First-principles data

[HSE06+D3(BJ)] V_O + H near the interface of amorphous Al2O3 on single-layer MoS2, 1.5 Å into the a-Al2O3 from interface 1 (remark: one site in one model; includes a wider rearrangement of the stack; a lower structure may be missing; not checked against measurements): binding energy (positive if bound) relative to interstitial H 6.5 Å into the amorphous Al2O3 (Fermi level at the CBM of monolayer MoS2) = 0.47 eV